## RbCaVI$_5$Cl in P1, #1
HSE06 results
magnetic moment: 0.2 μB/atom

## perovskite Ti$_3$AlC
MS-B86bl results
density of states within about 0.4 eV of the Fermi level: 0.644 states/eV per atom

## Co$_5$NiGa$_6$, thin (010)-oriented layer, about 12 Å thick ({110} on the underlying cubic axes), with Fe for the outermost Co
mBEEF results
magnetic moment: 0.6 μB/atom

## HfZr2Rh3, (001) film, about 15 Å thick (on the ordered crystal's own axes), with Ir for the outermost Rh
HSE06 results
remark: doubtful
work function: 4.0 eV

## 15R-ZnS in R3m, (11-20) surface, 5.7 Å film
PBEsol results
surface energy: 0.5 J/m2

## Rb$_4$Hg$_2$O in C2/m, #12, (110) surface, 12.3 Å film
HSE06 results
remark: doubtful: it includes the strain energy of another functional's geometry
surface energy: 0.1 J/m2

## HfZr$_2$N$_2$O$_3$ in Cm, #8
mTASK results
calculated widest gap near the Fermi level: 3.950 eV
calculated gap between filled and empty levels: 3.950 eV

## Hf$_3$NiSi$_3$ in C2/m, #12, $\mathrm{Ga_{Si}}$ defect (next to 7 Hf, 1 Ni and 1 Si), 1 in 18
PBEsol results
density of states within about 0.4 eV of the Fermi level: 0.456 states/eV per atom

## ScZr$_2$Zn$_6$ in P6/mmm, #191, (10$\bar{1}$0) surface, 12.8 Å film
LDA results
remark: doubtful: it includes the strain energy of another functional's geometry
surface energy: 2.0 J/m2

## YScPt$_2$ in P4/mmm, #123
PET-MAD-S 1.6 (machine-learned potential) results
volume: 19 Å³/atom

## beta-MgMoO$_4$, $\mathrm{P_{Mg}}$ defect (site 1 of 2), 12.5% P
r2SCAN results
remark: doubtful: differences from other cells or methods may come from unequal k-meshes, smearings or other settings
largest spin moment on one atom: 0.464 μB

## Hg2Zn8S2Te5Se3 in C2
vdW-DF2 results
remark: doubtful: it includes the strain energy of another functional's geometry
energy of mixing from HgZn4SSe4 and HgZn4STe4 in the I-4m2 structure: 9.976 meV/atom